Simulation summary

Calculations on AlSrSiH (P3m1) with r²SCAN yield a mean LO phonon frequency ω<sub>LO</sub> of 48 meV.
With r²SCAN+rVV10 and r²SCAN, we obtain for Ba3Al2P4 (Pnma) a mean LO phonon frequency ω<sub>LO</sub> of 29 meV.